First-principles data

HSE06 run on NbW4VC6 in P-6m2 (remark: doubtful: it includes the strain energy of another functional's geometry) finished: formation energy = -0.2 eV per atom
PET-OMat-S (machine-learned potential) run on GaB3N2Sb2 in Imm2 (remark: doubtful: it includes the strain energy of another functional's geometry) finished: formation energy = 0.4 eV per atom
r2SCAN run on Hf2ZnCd in P4/mmm finished: formation energy = -0.1 eV per atom
PET-MAD-S 1.6 (machine-learned potential) run on strontium nitride in C2/m finished: formation energy = -0.7 eV per atom; vs experiment: Sr3N2 (phase not stated): formation enthalpy -394 kJ/mol, or -0.817 eV/atom (298 K)
PET-MAD-S 1.6+D3(BJ) (machine-learned potential) run on Zn3Si2GeP6 in C2 finished: formation energy = -0.3 eV per atom
MACE-MPA-0 (machine-learned potential) run on Hf4PtCo in P4/mmm finished: formation energy = -0.5 eV per atom
HSE06+D3(BJ) run on Nb2CSe2 in R-3m finished: formation energy = -0.9 eV per atom
rVV10 run on SiGeCl4 in Pmn2_1 finished: formation energy = -1.0 eV per atom
HSE06 run on SrCuGe in P-6m2 (remark: doubtful: it includes the strain energy of another functional's geometry) finished: formation energy = -0.4 eV per atom
BEEF-vdW run on Y6Pd2Li3Ag in I4mm finished: formation energy = -0.3 eV per atom
PBEsol run on Ba3Cu2AgO6 in C2/m finished: formation energy = -1.6 eV per atom
MACE-MPA-0 (machine-learned potential) run on CsGaTe2 in C2/c finished: formation energy = -0.8 eV per atom
r2SCAN run on K2LiSb in F-43m finished: formation energy = -0.5 eV per atom
MACE-MPA-0 (machine-learned potential) run on Ti2PtAuIn2 in P-6m2 finished: formation energy = -0.4 eV per atom
PBEsol run on CaSc2In3 in P4/mmm finished: formation energy = -0.5 eV per atom
AM05 run on Fe2P-type Pt2Ge (remark: doubtful: it includes the strain energy of another functional's geometry) finished: formation energy = -0.3 eV per atom